When the (10-10) surface of WV2 (P-3m1, No. 164) (11.0 Å film) is calculated with r²SCAN, the E_surf is 3.1 J m-2. When the (010) surface of CoLaC (P21/c, No. 14) (6.2 Å film) is calculated with HSE12s+SOC (remark: doubtful: it includes the strain energy of another functional's geometry), the E_surf is 1.1 J m-2. We ran r²SCAN on the (10-10) surface of Y2Fe3Si (P63/mmc) (8.8 Å film) (remark: doubtful) and found that its E_surf is 1.4 J m-2. We ran GGA-PBEsol on the (100) surface of CrK2FrO4 (I-42m, No. 121) (12.7 Å film) and found that its E_surf is 0.3 J m-2. When the (010) surface of Sc5SeS5 (P-1, No. 2) (16.4 Å film) is calculated with HSE12s (remark: doubtful: it includes the strain energy of another functional's geometry), the E_surf is 1.5 J m-2. We ran r²SCAN on the (11-20) surface of V2O3 (R-3, No. 148) (7.2 Å film) (remark: doubtful) and found that its E_surf is 1.4 J m-2. When the (100) surface of InCuAuPt (I-4m2, No. 119) (4.0 Å film) is calculated with r²SCAN, the E_surf is 1.1 J m-2. When the (110) surface of BiGaPt2Zr2 (I-42d, No. 122) (11.2 Å film) is calculated with HSEsol+SOC (remark: doubtful: it includes the strain energy of another functional's geometry), the E_surf is 1.8 J m-2. When the (110) surface of Ni5PdFe4 (Pmmm, No. 47) (8.2 Å film) is calculated with EAM (force field), the E_surf is 1.5 J m-2. We ran GGA-PBEsol on the (100) surface of ScB4 (P4/mbm, No. 127) (10.4 Å film) and found that its E_surf is 2.6 J m-2. We ran r²SCAN+SOC on the (110) surface of CuRh4 (I4/m, No. 87) (4.2 Å film) and found that its E_surf is 2.7 J m-2. We ran MACE-MPA-0 (machine-learned potential) on the (100) surface of Sn2Ni4Sm (I4/mcm, No. 140) (7.6 Å film) and found that its E_surf is 1.3 J m-2. We ran r²SCAN+SOC on the (11-20) surface of NbTaHf (P3m1, No. 156) (11.7 Å film) (remark: doubtful: it includes the strain energy of another functional's geometry) and found that its E_surf is 2.2 J m-2. We ran r²SCAN on the (110) surface of Zr3Ag5 (P4/mmm) (4.7 Å film) and found that its E_surf is 1.3 J m-2. We ran GGA-PBEsol on the (100) surface of MnPdSrGe2 (I-4m2, No. 119) (6.4 Å film) and found that its E_surf is 1.2 J m-2. When the (10-10) surface of Zn6Pd3La2 (P-62m, No. 189) (6.6 Å film) is calculated with PET-OMat-S (machine-learned potential), the E_surf is 0.9 J m-2. We ran r²SCAN+D3(BJ)-ATM on the (110) surface of Sc5As4Se (I4/m, No. 87) (6.0 Å film) and found that its E_surf is 1.4 J m-2. We ran MS1 on the (110) surface of Mg2MnGaN4 (Pmn21) (8.5 Å film) (remark: doubtful: it includes the strain energy of another functional's geometry) and found that its E_surf is 1.3 J m-2. When the (110) surface of SnCuRhMg (F-43m, No. 216) (8.9 Å film) is calculated with SevenNet-l3i5 (machine-learned potential), the E_surf is 0.8 J m-2. We ran HSEsol on the (111) surface of Ra2Sn (Fm-3m) (14.7 Å film) (remark: doubtful: it includes the strain energy of another functional's geometry) and found that its E_surf is 0.3 J m-2. When the (100) surface of In3NSb2 (I-4m2, No. 119) (8.4 Å film) is calculated with r²SCAN+D3(BJ)-ATM, the E_surf is 0.4 J m-2. When the (100) surface of RuTa2Si2 (C2/m, No. 12) (8.6 Å film) is calculated with r²SCAN, the E_surf is 2.4 J m-2. We ran SevenNet-0 (machine-learned potential) on the (100) surface of In2AlN2As (Imm2) (9.2 Å film) and found that its E_surf is 0.6 J m-2. When the (100) surface of AgRuSrP (P4/nmm, No. 129) (7.9 Å film) is calculated with mBEEF (remark: doubtful: it includes the strain energy of another functional's geometry), the E_surf is 1.1 J m-2. We ran HSE on the (001) surface of GaAuNi2 (Pmma, No. 51) (12.3 Å film) (remark: doubtful: it includes the strain energy of another functional's geometry) and found that its E_surf is 1.5 J m-2. We ran MACE-MPA-0 (machine-learned potential) on the (100) surface of AlGaAu2Ba (P4/nmm, No. 129) (9.2 Å film) and found that its E_surf is 0.6 J m-2. We ran GGA-PBEsol on the (001) surface of Au2Ni4Si7 (C2/m, No. 12) (7.5 Å film) and found that its E_surf is 2.0 J m-2. When the (010) surface of ZrCu2Na2S4 (C2/m, No. 12) (5.5 Å film) is calculated with GGA-PBEsol, the E_surf is 0.8 J m-2. We ran PET-MAD-S 1.6 (machine-learned potential) on the (101) surface of RhTi5Sb2 (I4/mcm, No. 140) (11.5 Å film) and found that its E_surf is 1.7 J m-2. We ran r²SCAN on the (100) surface of CoPdSi (P4/nmm) (14.0 Å film) and found that its E_surf is 1.9 J m-2. We ran LDA on the (11-20) surface of ordered In0.5Ga0.5O (R-3m, No. 166) (6.0 Å film) (remark: doubtful: it includes the strain energy of another functional's geometry) and found that its E_surf is 1.3 J m-2. When the (11-20) surface of NiMg2Si (P63/mmc, No. 194) (8.2 Å film) is calculated with HSE (remark: doubtful: it includes the strain energy of another functional's geometry), the E_surf is 1.1 J m-2.